{"compound": "zircon-type hafnium(IV) silicate", "system": "V_O center, μ_tot(q = 0) = 0 μB, μ_tot(q = -1) = 1 μB", "method": "r²SCAN", "remark": "one charge is never the lowest (negative U); from an extrapolated curve; such values missed their lab check", "reorganisation energy λ for q = -1, starting at the q = 0 equilibrium geometry [eV]": 1.16, "Huang–Rhys factor in charge state -1, starting from the geometry of charge state 0": 53}